DFT results

Within LAK, Ba2FePbO6 (space group Fm-3m) (at 6 GPa) (remark: not the ground state) is found to have a calculated band-gap energy of 0.00 eV.
Rb3TaS4 (rubidium tantalum sulfide) (space group I-43m) (same cell size and shape as Rb3TaSe4) was studied in DFT (PBEsol), where its calculated band-gap energy equals 2.56 eV.